Computed values

Ru in P63/mmc, jump of one solute Pt atom into a neighboring Ru vacancy, 2.7 Å jump with fractional vector 1, 1, 0 by r2SCAN + a wind-force scattering model (remark: this method missed its lab check; its sign is often wrong in transition metals) => wind effective charge–resistivity product K for current along the hop direction (negative if the atom is pushed with the electrons) -29 μΩ-cm
amorphous Si$_3$N$_4$ surface with 4.3 NH$_2$ nm⁻² and 4.3 NH nm⁻², reaction N-H* + MoCl5 → N-MoCl4* + HCl at a full inhibitor layer of pinacolborane (bound by HBpin + H* → BC6H12O2* + H2; 1.7 per nm²), surface cell area 1.16 nm², p = 10 Pa by transition-state theory on HSE06-D3(BJ)//r2SCAN+rVV10 (remark: not checked against measurements; its edge-sharing tetrahedra may be unusually reactive; one patch of a glass that a learned potential made; other bonds change too; the slab has a lower form; with estimated vibrations) => log10 of the reverse rate constant in s⁻¹ at 400 °C 3.5, Arrhenius activation energy for product desorption into the gas phase at 400 °C 0.48 eV, log10 of the rate coefficient for desorption of the gaseous product in s⁻¹ at 400 °C 12.4
the gas-phase ion-pair formation e⁻ + MoCl(NH2) → Mo(NH2)⁺ + Cl⁻ + e⁻ by B2GP-PLYP-D3(BJ)//ωB97X-D3(BJ) (remark: not checked against measurements) => thermochemical threshold at 0 K 7.71 eV
m-hafnium(IV) oxide, $\mathrm{Mg_{Hf}}$–$\mathrm{N_{O}}$ pair, defect charge +2, O site with CN = 3, C1 point symmetry by RPBE at r2SCAN's lattice => minimum N-O bond distance at the defect site 1.326 angstrom